Calculated properties

Task: estimate the PBEsol ΔSCF on r2SCAN+rVV10 geometries result for a Cl atom (bonded to 3 Co of the surface) of the adsorbed product of the step SiCl4 → SiCl3* + Cl* on bare Co(0001) (coverage 1.19 per nm²) (remark: its lab check passed, but had no case like this; the product may have lower forms).
Answer: Cl 2p3/2 binding energy (referenced to the Fermi level, calibrated to one measured line) 198.68 eV

Q: What does r²SCAN give for germanium-doped P6₃mc AlN with 1.39% substitution on the aluminum sublattice (6.7×10²⁰ dopant atoms/cm³) (neutral dopants in a periodic supercell, undoped r2SCAN lattice parameters, without SOC) (remark: not checked against measurements)?
A: The calculated mean energy of the minority-spin in-gap impurity band above the valence band maximum is 4.67 eV, the calculated E$_{min}$ − E$_{V}$ for the minority-spin impurity band in the band gap is 4.45 eV, the calculated top of the minority-spin in-gap impurity band relative to the VBM is 4.73 eV, the electron filling of the in-gap impurity band (minority spin) is 0.0 %, the Ge contribution to the minority-spin impurity band in the band gap is 33 % and the percentage of the dopant-induced minority-spin band in the gap residing on the atoms next to germanium is 45 %.

Task: estimate the r2SCAN+rVV10 result for the removal of one surface atom as GeO(g) on H-terminated Ge(110) (one H per top Ge) with 17.7 O per nm² adsorbed (surface unit cell of 1.36 nm²) (remark: not checked against measurements; a rebuilt layer, which a real surface needn't reach; an upper bound).
Answer: minimum removal energy over the sites sampled, any ligands coming from the surface 3.88 eV

Task: estimate the r²SCAN result for an O atom (bonded to 2 In, 1 Ga and 1 Zn; to 3 In and 1 Zn without the defect; 3.38 Å from the defect) at interstitial H (charge +1; as a hydroxyl; nearest metals Ga at 2.5 Å, In at 2.6 Å, Ga at 2.6 Å, In at 2.7 Å and In at 2.8 Å) in amorphous In-Ga-Zn oxide (In:Ga:Zn = 3:2:1) (remark: not checked against measurements; a learned potential made the glass; without the cell's charged background, about 0.2 eV higher per unit of positive charge; with the core hole its sign may differ).
Answer: initial-state O 1s core-level shift (CLS) from the mean O binding energy in the defect-free film 0.07 eV and O 1s binding energy shift without final-state effects, relative to the same atom in the absence of the defect 0.26 eV

Q: What does rev-vdW-DF2 give for the band of the symmetric N-C stretch of CH3 bonded to N (one mode per cell) at the reacting site before the step NMe2* → NMe* + CH3* (earlier: NMe2 is adsorbed alone) on clean Ru(0001) surface (1.0 nm² supercell)?
A: The d$_{avg}$ of the bonds involved in the stretching mode is 1.469 Å.

Q: What does RPBE//rev-vdW-DF2 give for CH2CHCHCH2 adsorbed on Rh(100) (remark: the same calculation in rev-vdW-DF2 missed its lab check)?
A: The ΔE$_{ads}$ (negative for stable adsorption) is -1.38 eV and the E$_{f}$ (vs. CH$_{4}$(g), H$_{2}$(g)) is 3.68 eV.

Task: estimate the r2SCAN+rVV10 result for the reaction O-H* + SiH3Me → O-SiH2Me* + H2 (first ligand exchange) on hydroxylated α-Al$_{2}$O$_{3}$(0001) with 15.3 bridging OH per nm² (1.37 nm² surface cell).
Answer: change in zero-point energy from the adsorbed initial state to the transition state -0.12 eV, ZPE contribution to the barrier height measured from the separated reactants -0.08 eV, ZPE correction to the pre-reaction adsorption energy 0.04 eV and ZPE(separated products) − ZPE(separated reactants) -0.16 eV

Task: estimate the PBEsol on r2SCAN geometries result for vacancy-assisted Sc migration in ZrB$_{2}$ (zirconium boride) (space group P6/mmm) (on the Zr sublattice, in a pair with one Zr vacancy) (remark: the same calculation in r2SCAN missed its lab check; may not be converged with the cell's size).
Answer: Q at fixed vacancy concentration 6.20 eV

Task: estimate the r²SCAN result for vanadium substituting for Y in cubic Y$_{2}$O$_{3}$ (Y site, CN = 6 (O), d$_{avg}$ = 2.28 Å, M = 1 μB (q = +3), 0 μB (q = +2)) (remark: one charge would lose its carrier to a band; the host also self-traps holes; such energies were too low in their lab check).
Answer: vertical hole photoionization energy of the defect in charge state +3 0.79 eV

Q: What does HISS give for an O vacancy with added 2 F near the interface of HfO2/SiO2 on Si(001) (0.1 Å deep in a-SiO$_{2}$ from interface 1 (top (001) surface of Si)) (remark: one site in one model; shallow levels aren't counted)?
A: The most stable charge state over the full Si bandgap is 0.00 e.

Q: What does RPBE ΔSCF on r2SCAN+rVV10 geometries give for a Cl atom (bonded to W, and to Al of the surface; Cl-W 2.47 Å, Cl-surface Al 2.34 Å; one of 2 alike) of intact adsorbed WCl6 on bare NiAl(110) (coverage 1.08 per nm²) (remark: its lab check passed, but had no case like this; partly dissociated, with a bond stretched by over 18%; may be in another magnetic state; at best metastable, as a reacted form is lower)?
A: The Cl 2p3/2 binding energy (referenced to the Fermi level, calibrated to one measured line) is 198.77 eV.

Task: estimate the transition-state theory with Eckart tunneling on PBE0-D3(BJ)//ωB97X-D3(BJ) result for the gas-phase protolysis MoO2(acac)2 + N2H4 → MoO2(NH2NH)(acac) + Hacac (Hacac: acetylacetone (enol), acac: acetylacetonate) (remark: the same calculation in ωB97M-V missed its lab check on rates).
Answer: log10 of the high-pressure-limit rate constant (cm³ molecule⁻¹ s⁻¹) at 100 °C -16.5, log10 of the high-pressure-limit rate constant (cm³ molecule⁻¹ s⁻¹) at 200 °C -16.1, log10 of the high-pressure-limit rate constant (cm³ molecule⁻¹ s⁻¹) at 300 °C -15.9 and log10 of the high-pressure-limit rate constant (cm³ molecule⁻¹ s⁻¹) at 400 °C -15.6

Task: estimate the rev-vdW-DF2 result for SiClCH2CHCH2_ad → CH2CHCH2_ad + SiCl_ad on NiSi(010) (Ni/Si-term., b < a < c) (remark: this method missed its lab check).
Answer: reaction barrier measured from the adsorbed reactant 0.98 eV

Task: estimate the HSE06 result for substitutional Zn on an Hf site near the amorphous HfO$_{2}$/amorphous InGa$_{3}$Zn$_{2}$O$_{8}$ interface (within a-HfO$_{2}$, 2.5 Å beyond interface 2, first shell of 6 O) (remark: one site in one model; includes a wider rearrangement of the stack; involves a charge at which the stack's own anions bond to each other; not converged with the cell's size; this method missed its lab check).
Answer: trap energy E$_{T}$ − E$_{V}$ for the 0/-2 transition, with respect to the a-HfO$_{2}$ valence band 1.68 eV and conduction band minimum of amorphous HfO$_{2}$ minus the (0/-2) charge transition level 3.88 eV

Q: What does r²SCAN give for an O atom (of a hydroxyl; neighbours In at 2.18 Å (which has 5 O), In at 2.22 Å (4 O), In at 2.59 Å (6 O); H at 0.991 Å; 0.99 Å from the defect) at an O vacancy holding two H (charge +2; as one H on metal and a hydroxyl; the missing O was bonded to 4 In; nearest metals In at 1.9 Å, In at 2.4 Å, In at 2.5 Å, In at 2.9 Å and Zn at 3.5 Å) in In-Zn-O in the amorphous phase (In:Zn at. ratio 2:1) (remark: not checked against measurements; a learned potential made the glass; without the cell's charged background, about 0.2 eV higher per unit of positive charge; with the core hole its sign may differ)?
A: The initial-state O 1s core-level shift (CLS) from the mean O binding energy in the defect-free film is 0.84 eV and the O 1s binding energy shift without final-state effects, relative to the same atom in the absence of the defect is 1.67 eV.

Q: What does PBEsol ΔSCF on HSE06 geometries give for a Si atom (bonded to 1 H at 1.43 Å and 3 N at 1.71 to 1.76 Å; bonded to the added H; 3.6 Å into the amorphous Si3N4 from the interface) at interstitial H (charge -1; 4.6 Å into the amorphous Si3N4 from the interface) in a stack of Si$_{3}$N$_{4}$ layer on the (001) surface of silicon (remark: atoms' shifts narrowly missed their lab check; one small model of the interface; the frozen core made Si's shifts 12% too large in test molecules; includes this model's interface dipole)?
A: The Si 2p core-level shift relative to the mean binding energy inside defect-free Si is 0.98 eV, the initial-state contribution to the Si 2p core-level shift relative to the mean line position inside the defect-free Si is -0.30 eV and the final-state component of the Si 2p CLS (vs. defect-free Si interior average) is 1.28 eV.